Simulation summary

one-shot HSE06 on r²SCAN+rVV10 orbitals and geometries predicts that a freestanding ZrO2 membrane with (-101) faces and 8 cation layers, derived from the monoclinic P21/c polymorph (with 3 HCl taken up on each face per 35 Å² cell) (remark: not checked against measurements; sensitive to the arrangement of H) has an ionization energy shift with respect to the bare film (referenced to the bulk band edge, average of both faces) of 1.81 eV. one-shot HSE06 on r²SCAN+rVV10 orbitals and geometries predicts that a freestanding Hf0.5Zr0.5O2 membrane with (010) faces and 6 cation layers, derived from the monoclinic P21/c polymorph (Hf and Zr in alternate planes, with 2 NH3 taken up on each face per 27 Å² cell) (remark: not checked against measurements; sensitive to the arrangement of H) has an ionization energy shift with respect to the bare film (referenced to the bulk band edge, average of both faces) of -3.39 eV.